r²SCAN predicts that Sr$_2$CoScPO$_3$ (P4/nmm, tetragonal) has a bulk modulus K of 106 GPa.

r²SCAN gives Li$_8$N$_2$Se (I4$_1$md, tetragonal) a bulk modulus K of 53 GPa.

r²SCAN+rVV10 predicts that Mo2TeSeS2 (P3m1) has a bulk modulus K of 52 GPa.

r²SCAN+rVV10 predicts that C$_{11}$H$_{12}$OS$_2$ (P$\bar{1}$, triclinic) has a bulk modulus K of 11 GPa.

r²SCAN+rVV10 gives HfZr2S6 (C2/m) a bulk modulus K of 38 GPa.

r²SCAN+rVV10 gives lanthanum monoxide (Fddd, orthorhombic) a bulk modulus K of 59 GPa.

r²SCAN gives sodium hydroxide (Pbcm, orthorhombic) a bulk modulus K of 44 GPa.

r²SCAN+U predicts that ZnNiF$_6$ (R$\bar{3}$, rhombohedral) has a bulk modulus K of 48 GPa.

r²SCAN predicts that Na$_2$HPO$_4$·H$_2$O (P$\bar{1}$, triclinic) has a bulk modulus K of 44 GPa.

r²SCAN+rVV10 predicts that C24H28Nd2O26 (P-1) has a bulk modulus K of 32 GPa.

r²SCAN predicts that Ti5MoC6 (C2/m) has a bulk modulus K of 281 GPa.

r²SCAN predicts that Er10Ru10C19 (Cm) has a bulk modulus K of 203 GPa.